Calculated properties

[r2SCAN+rVV10] tetragonal (P42/nmc) phase of HfO2 doped with Be on 3.12% of cation sites, with 1.56% of the O sites vacant for charge compensation, coherent with the (001) plane of the polar phase at 0% biaxial strain, in its own most stable orientation, one SQS supercell (Hf31BeO63) (remark: the tetragonal cell is distorted, and is tetragonal only on average): average Bader charge of Be = 1.77 e, average Bader charge of Hf = 2.73 e, average Bader charge of O = -1.37 e